Computed values

| compound | symmetry | functional | relative coherence contribution to the lattice thermal conductivity at 300 K (BTE, r2SCAN) [%] | κ_L,max/κ_L,min at 300 K (r2SCAN, BTE) | lattice thermal conductivity along the least conductive direction at 300 K (BTE, r2SCAN) [W/mK] | average phonon linewidth-to-frequency ratio at 300 K from the Boltzmann transport equation with r2SCAN [%] | directionally averaged lattice thermal conductivity κ_L at 300 K from the r2SCAN phonon BTE [W/mK] |
|---|---|---|---|---|---|---|---|
| aluminum bismuth antimonide Al2BiSb | I-42d, #122 | Boltzmann equation in r2SCAN+rVV10 | 0.51 | 1.12 | 16.86 | 0.27 | 18.25 |